Calculated properties

Crystal	Space group	Functional	Lightness (L*)	CIELAB red-green coordinate a*	b*	CIELAB chroma
trigonal CGe6Ta10	P-31m	r2SCAN	79	-2	7	7
orthorhombic GeIrY	Pnma	r2SCAN	71	-2	1	3